| crystal | space group | method | remark | bulk modulus divided by modulus of rigidity | longitudinal wave velocity [km s⁻¹] | transverse sound velocity [km s⁻¹] | Debye sound velocity vD [km s⁻¹] | θD [K] | κph,min [W/m-K] |
|---|---|---|---|---|---|---|---|---|---|
| LaIn3Te4 | R-3m | r²SCAN+rVV10 | metallic, and in good metals electrons carry most of the heat | 2.62 | 2.95 | 1.48 | 1.66 | 154 | 0.32 |
| Rh2Ti2La | I4/mmm | r2SCAN meta-GGA | metallic, and in good metals electrons carry most of the heat | 4.42 | 4.55 | 1.90 | 2.15 | 236 | 0.63 |
| Co2TiHfSb2 | Pm | r2SCAN meta-GGA | - | 1.75 | 5.38 | 3.07 | 3.41 | 391 | 0.95 |
| hexagonal Cs2NaFeF6 | R-3m | r²SCAN+U | - | 1.98 | 3.82 | 2.10 | 2.34 | 270 | 0.67 |
| In2AuBa8 | C2/m | r2SCAN meta-GGA | metallic, and in good metals electrons carry most of the heat | 1.75 | 2.30 | 1.31 | 1.46 | 122 | 0.22 |
| InPtGe | C2/m | r2SCAN meta-GGA | metallic, and in good metals electrons carry most of the heat | 2.30 | 4.01 | 2.10 | 2.35 | 262 | 0.64 |
| MgMnCr4Se8 | F-43m | r2SCAN meta-GGA | - | 2.51 | 4.73 | 2.41 | 2.70 | 288 | 0.68 |
| Al2MgSc3 | P4/mmm | r2SCAN meta-GGA | metallic, and in good metals electrons carry most of the heat | 1.66 | 6.59 | 3.81 | 4.22 | 460 | 1.1 |
| Mg3SeO6 | R-3 | r2SCAN meta-GGA | - | 1.65 | 8.11 | 4.70 | 5.21 | 716 | 2.1 |
| C16H14CaO8 | C2/c | r²SCAN+rVV10 | - | 2.32 | 3.93 | 2.06 | 2.30 | 317 | 0.96 |
| Y4ZnGa3 | Imm2 | r2SCAN meta-GGA | metallic, and in good metals electrons carry most of the heat | 1.62 | 4.81 | 2.80 | 3.11 | 321 | 0.70 |
| CoAs2F12 | P-1 | r²SCAN+U+rVV10 | - | 1.51 | 3.62 | 2.15 | 2.38 | 311 | 0.85 |